## Mo-site Nb paired with a neighbouring Te vacancy in free-standing ML 2H-MoTe2
r2SCAN+rVV10 results
remark: not checked against measurements
formation energy when neutral (from bcc Nb, bcc Mo and solid Te): 1.88 eV

## magnesium atom replacing tungsten in a free-standing 2H-WSe2 monolayer
r2SCAN+rVV10 results
remark: not checked against measurements
formation enthalpy of the neutral defect with respect to hcp Mg and bcc W: 2.35 eV

## bismuth on the nitrogen site in freestanding monolayer h-BN
rev-vdW-DF2 results
remark: depends on the cell's size; a lower bound, as the guest's own compounds aren't counted; not checked against measurements
zero-charge defect formation energy, boron-rich growth conditions, solid Bi as reference phase: 4.32 eV
zero-charge defect formation energy, nitrogen-rich growth conditions, solid Bi as reference phase: 6.87 eV

## intralayer S interstitial in freestanding monolayer 2H-MoS2 under 2% biaxial compressive strain
rev-vdW-DF2 results
remark: the same atoms are lower as another defect; not checked against measurements
formation energy of the neutral defect relative to α-S: 7.07 eV
formation energy in charge state 0 with the chemical potentials at the Mo-rich limit: 8.39 eV
formation energy in charge state 0 with the chemical potentials at the S-rich limit: 7.07 eV

## CH substituting for S in freestanding monolayer 2H-WS2
HSE06 results
remark: a lower bound, as the guest's own compounds aren't counted; not checked against measurements
formation energy of the defect in its neutral state, W-rich, with C from graphite and H from H2 gas: 1.34 eV
formation energy of the defect in its neutral state, S-rich, with C from graphite and H from H2 gas: 2.71 eV

## H interstitial inside the layer of free-standing monolayer 2H-MoSe2
HSE06 results
remark: not checked against measurements
formation enthalpy of the neutral defect with respect to H2(g): 1.29 eV

## Re-for-Hf substitution in a freestanding 1T-phase HfSe2 monolayer
rev-vdW-DF2 results
remark: a lower bound, as the guest's own compounds aren't counted; not checked against measurements
E_f(q = 0), Hf-rich, μ_Re = μ(hcp Re): 4.49 eV
E_f(q = 0), Se-rich, μ_Re = μ(hcp Re): 0.67 eV

## B-for-Se substitution in a freestanding 1T-phase PtSe2 monolayer
HSE06 results
remark: depends on the cell's size; a hybrid suits the metal reservoir poorly; a lower bound, as the guest's own compounds aren't counted; not checked against measurements
formation energy E_f of the neutral defect in the Pt-rich limit, relative to alpha-B: 1.70 eV
formation energy E_f of the neutral defect in the Se-rich limit, relative to alpha-B: 2.48 eV

## Ge-for-S substitution in a freestanding 1T-phase HfS2 monolayer
rev-vdW-DF2 results
remark: a lower bound, as the guest's own compounds aren't counted; not checked against measurements
formation energy of the neutral defect under Hf-rich conditions, with μ_Ge referenced to diamond-structure Ge: 2.00 eV
formation energy of the neutral defect under S-rich conditions, with μ_Ge referenced to diamond-structure Ge: 4.36 eV